Calculated properties

We ran transition-state theory on HSE06-D3(BJ)//r2SCAN+rVV10 on H2 adsorbed on amorphous Al2O3 slab with a coverage of 7.2 OH nm⁻², holding the O-Ru(PhEt)(Et-chd·H)* complex from addition of Ru(PhEt)(Et-chd) to O-H* (simulation cell cross-section 1.11 nm²) (remark: not checked against measurements; one patch of a glass that a learned potential made; the slab has a lower form) and found that its Arrhenius parameter Ea of molecular desorption at 250 °C is 0.04 eV, its log10(k_des/s⁻¹) for molecular desorption at 150 °C is 12.3, its log10(k_des/s⁻¹) for molecular desorption at 250 °C is 12.4, its log10(k_des/s⁻¹) for molecular desorption at 350 °C is 12.5 and its log10(k_des/s⁻¹) for molecular desorption at 450 °C is 12.5.
We ran transition-state theory on optB88-vdW//r2SCAN+rVV10 on methoxo(methyl)bis(methylcyclopentadienyl)hafnium adsorbed on a full inhibitor layer of butanal (bound by butanal → C4H7O* + ½ H2; 4.0 per nm²), less one molecule per cell, on clean W(110) surface (simulation cell cross-section 1.48 nm²) (remark: not checked against measurements; with estimated vibrations) and found that its Arrhenius parameter Ea of molecular desorption at 250 °C is 1.20 eV, its log10(k_des/s⁻¹) for molecular desorption at 150 °C is 4.4, its log10(k_des/s⁻¹) for molecular desorption at 250 °C is 7.2 and its log10(k_des/s⁻¹) for molecular desorption at 350 °C is 9.0.
When bis(ethylcyclopentadienyl)ruthenium adsorbed on a full inhibitor layer of CF3COOH (bound by CF3COOH + OH* → C2O2F3* + H2O; 3.4 per nm²), less one molecule per cell, on non-crystalline SiO2 with 4.1 surface OH groups per square nanometer (simulation cell cross-section 1.45 nm²) is calculated with transition-state theory on HSE06-D3(BJ)//r2SCAN+rVV10 (remark: not checked against measurements; one patch of a glass that a learned potential made; the slab has a lower form; with estimated vibrations), the Arrhenius parameter Ea of molecular desorption at 250 °C is 0.68 eV, the log10(k_des/s⁻¹) for molecular desorption at 150 °C is 10.1, the log10(k_des/s⁻¹) for molecular desorption at 250 °C is 11.7 and the log10(k_des/s⁻¹) for molecular desorption at 350 °C is 12.7.
When H2O adsorbed on a full inhibitor layer of 3-hexyne (bound by hexyne + H* → C6H11*; 2.5 per nm²) on amorphous HfO2 with 6.7 OH per nm² (1.19 nm² cell) is calculated with transition-state theory on ωB97M-V//r2SCAN+rVV10 (remark: r2SCAN+rVV10 missed its lab check on layers' densities and losses; one patch of a glass that a learned potential made), the Arrhenius parameter Ea of molecular desorption at 250 °C is 0.92 eV, the log10(k_des/s⁻¹) for molecular desorption at 150 °C is 5.6, the log10(k_des/s⁻¹) for molecular desorption at 250 °C is 7.7, the log10(k_des/s⁻¹) for molecular desorption at 350 °C is 9.1 and the log10(k_des/s⁻¹) for molecular desorption at 450 °C is 10.1.
When methoxo(methyl)bis(methylcyclopentadienyl)hafnium adsorbed on β-Si3N4(0001) with 6.0 OH and 6.0 NH per nm² (1.50 nm² cell) is calculated with transition-state theory on ωB97M-V//r2SCAN+rVV10 (remark: not checked against measurements; the slab has a lower form), the Arrhenius parameter Ea of molecular desorption at 250 °C is 1.10 eV, the log10(k_des/s⁻¹) for molecular desorption at 150 °C is 6.6, the log10(k_des/s⁻¹) for molecular desorption at 250 °C is 9.1, the log10(k_des/s⁻¹) for molecular desorption at 350 °C is 10.8 and the log10(k_des/s⁻¹) for molecular desorption at 450 °C is 12.0.
When tricarbonyl(trimethylenemethane)ruthenium adsorbed on a full inhibitor layer of benzenethiol (bound by PhSH → C6H5* + S* + ½ H2; 1.9 per nm²), less one molecule per cell, on clean Ru(0001) surface (simulation cell cross-section 1.57 nm²) is calculated with transition-state theory on r2SCAN+rVV10 (remark: not checked against measurements; with estimated vibrations), the Arrhenius parameter Ea of molecular desorption at 250 °C is 3.95 eV, the log10 of the pre-exponential for desorption of the adsorbed molecule without reaction, in s⁻¹, at 250 °C is 18.2, the log10(k_des/s⁻¹) for molecular desorption at 150 °C is -28.9, the log10(k_des/s⁻¹) for molecular desorption at 250 °C is -19.8 and the log10(k_des/s⁻¹) for molecular desorption at 350 °C is -13.8.